* Cl on O's site in amorphous In-Zn oxide (In:Zn = 5:1): DD-PBE0 (remark: a learned potential made the glass; not checked against measurements; a lower hop is often missed; one hop doesn't show how mobile it is) standard deviation over sites of the lowest single-hop barrier (charge +1, Cl moves to another place) 0.72 eV
* interstitial Cl in amorphous In-Ga-Zn oxide (In:Ga:Zn = 1:1:2): HSE06 (remark: a learned potential made the glass; not checked against measurements; a lower hop is often missed; one hop doesn't show how mobile it is) standard deviation over sites of the lowest single-hop barrier (charge -1, Cl moves to another place) 0.53 eV
* interstitial chlorine in amorphous indium zinc oxide (In:Zn = 1:1): r2SCAN (remark: a learned potential made the glass; not checked against measurements; a lower hop is often missed; one hop doesn't show how mobile it is) standard deviation over sites of the lowest single-hop barrier (charge -1, Cl moves to another place) 0.65 eV
* interstitial O in amorphous Ga-Zn oxide (Ga:Zn = 1:1): HSE06 (relaxed in HSE06) (remark: a learned potential made the glass; not checked against measurements; a lower hop is often missed) standard deviation over sites of the lowest single-hop barrier (charge -2, the spare oxide ion moves on) 0.37 eV
* an O vacancy holding one H in amorphous In-Ge oxide (In:Ge = 5:1): r2SCAN (remark: a learned potential made the glass; not checked against measurements; in r2SCAN it would probably ionise first at some sites) standard deviation over sites of the lowest single-hop barrier (charge +1, H moves among the metals) 0.60 eV, standard deviation over sites of the lowest single-hop barrier (charge +1, from H on metal to a hydroxyl) 0.32 eV
* amorphous indium gallium zinc oxide (In:Ga:Zn = 5:1:3 in atomic ratio) with interstitial fluorine: HSE06 (relaxed in HSE06) (remark: a learned potential made the glass; not checked against measurements; a lower hop is often missed; one hop doesn't show how mobile it is) standard deviation over sites of the lowest single-hop barrier (charge -1, F moves to another place) 0.36 eV
* amorphous indium gallium zinc oxide (In:Ga:Zn = 1:1:4 in atomic ratio) with interstitial fluorine: DD-PBE0 (remark: a learned potential made the glass; not checked against measurements; a lower hop is often missed; one hop doesn't show how mobile it is) standard deviation over sites of the lowest single-hop barrier (charge -1, F moves to another place) 0.32 eV
* interstitial chlorine in amorphous indium zinc oxide (In:Zn = 1:3): HSE06 (remark: a learned potential made the glass; not checked against measurements; a lower hop is often missed; one hop doesn't show how mobile it is) standard deviation over sites of the lowest single-hop barrier (charge -1, Cl moves to another place) 0.59 eV